1. VPtGa (Cmcm, #63): GGA-PBEsol magnetic moment 0.00 Bohr magnetons per atom
2. MnAu5Al (P4/mmm): TM magnetic moment 0.00 Bohr magnetons per atom
3. AgMnZnAsTe4 (I-4), on the lattice of AgLiMnAsTe4: r²SCAN magnetic moment 0.62 Bohr magnetons per atom
4. MnIrP (P-62m, #189): rMS-RPBEl magnetic moment 1.12 Bohr magnetons per atom
5. NdPd2Sn2 (I4/mmm, #139): GGA-PBEsol magnetic moment 0.72 Bohr magnetons per atom
6. KNi3F10 (I-42m): r²SCAN magnetic moment 0.00 Bohr magnetons per atom
7. Mg4TiAg5 (P4/mmm): TM magnetic moment 0.10 Bohr magnetons per atom
8. TaNbVO6 (Cm, #8), spins parallel: GGA-PBEsol magnetic moment 0.33 Bohr magnetons per atom
9. Mg2ZrMnN4 (P2/m, #10): GGA-PBEsol magnetic moment 0.37 Bohr magnetons per atom
10. VFeCoAg (Pmmm, #47): LDA (remark: doubtful) magnetic moment 0.23 Bohr magnetons per atom
11. Sr2FeNbO6 (C2/m, #12): LDA (remark: not the ground state) magnetic moment 0.14 Bohr magnetons per atom
12. CrRhAs (P-62m, #189), spins 120° order: GGA-PBEsol magnetic moment 0.00 Bohr magnetons per atom
13. Mo2NbTe6 (C2/m), on the lattice of Mo2VTe6: TM magnetic moment 0.03 Bohr magnetons per atom
14. MnPS3 (C2/m, #12): r2SCAN+rVV10 magnetic moment 0.00 Bohr magnetons per atom
15. MnCu2B4 (Immm, #71): r2SCAN+rVV10 magnetic moment 0.44 Bohr magnetons per atom
16. NiAg2Mn2O6 (R3, #146), at 2 GPa: HSE magnetic moment 0.18 Bohr magnetons per atom